[PBEsol] InGaAlP3 (P3m1), +1% biaxial strain in the (0001) plane (remark: without LO-TO splitting): maximum zone-center phonon frequency (no LO-TO splitting) = 427 cm-1
[PBEsol] InCr₃O₄Cl₄, 2D form, +0.75% in-plane biaxial strain (remark: doubtful): ionisation energy = 5.57 eV